Task: estimate the r2SCAN+rVV10 result for the etch step (*Ge)(*Si)(*SiH)GeF + HF(g) + H2O(g) → (*Ge)(*SiH)GeF2 + *SiH + H2O(g) (HF breaking the Ge-Si back bond, with H2O as the proton's relay) on (2×1) Si0.5Ge0.5(100) with one hydrogen atom chemisorbed on each atom of the surface dimers (Ge site, starting neighbours F 1.77 Å, Si 2.40 Å, Si 2.47 Å, Ge 2.44 Å, the 2.40 Å bond breaks, 1.22 nm² surface cell) (remark: one random arrangement of the alloy).
Answer: Ge-F distance at the transition state (a bond that the reaction forms) 1.83 Å, O-H distance at the transition state (a bond that the reaction forms) 1.01 Å, Si-H distance at the transition state (a bond that the reaction forms) 1.85 Å, scissile F–H bond length in the transition structure 1.51 angstrom, scissile O–H bond length in the transition structure 1.20 angstrom and scissile Ge–Si bond length in the transition structure 3.11 angstrom